Q: What does r²SCAN give for CaPdIn<sub>5</sub> (P4/mmm, No. 123)?
A: The lattice constant a is 4.710 Å and the lattice constant c is 7.506 Å.

Task: estimate the r²SCAN result for Si on the W site (Si<sub>W</sub>) in WAl<sub>5</sub> (P6<sub>3</sub>22, No. 182) (1 in every 8 substituted).
Answer: lattice constant a 4.864 Å, lattice constant c 8.906 Å, mean distance from the doped site to its 12 nearest neighbours 2.818 Å and change in volume per atom 0.638 %

Task: estimate the r²SCAN result for C on the N site (C<sub>N</sub>) in Sc<sub>4</sub>SnBiN<sub>2</sub> (P-6m2, No. 187) (1 in every 8 substituted).
Answer: lattice constant a 3.349 Å, lattice constant c 14.38 Å, mean distance from the doped site to its 6 nearest neighbours 2.270 Å and change in volume per atom 0.709 %

Q: What does r²SCAN give for Cd on the Mg site (Cd<sub>Mg</sub>) (next to 4 Mg and 12 Zn) in Mg<sub>3</sub>TiZn<sub>8</sub> (P3m1, No. 156) (1 in every 9 substituted)?
A: The lattice constant a is 5.092 Å, the lattice constant c is 8.352 Å, the mean distance from the doped site to its 16 nearest neighbours is 3.046 Å and the change in volume per atom is 0.086 %.